Calculated properties

crystal  symmetry  system  functional  DOS within ~0.4 eV of E_F [states/eV per atom]  spin polarization near the Fermi level [%]  largest atomic spin magnetic moment [μB]  strain energy E_s [meV per atom]  axial stress under uniaxial loading (tensile positive) [GPa]
trigonal VSn4Te10  P-3m1, No. 164  -2% [11-20] uniaxial strain  HSE06+D3(BJ)  0.367  3.57  2.111  -0.965  -0.228